HSE06 gives Li3BiSeBr4 in No. 160 a computed E_g (direct) of 1.92 eV.